Task: estimate the RPBE result for a single Rh adatom at an A step (with a square microfacet), with Co in every second site of its edge, of Rh(111) (remark: the same calculation in r2SCAN+rVV10 missed its lab check on barriers; the added element's arrangement is assumed).
Answer: Ea for hopping on the upper terrace 0.185 eV, Ed for hopping along the lower side of the step edge 0.752 eV, step-descent barrier by hopping, from the upper step edge 0.557 eV, EES (hopping), descent saddle relative to terrace saddle 0.207 eV, Ea for step descent by exchange (initial state at the upper step edge) 0.236 eV and ES barrier for descent by exchange, E_saddle(step) − E_saddle(terrace) -0.115 eV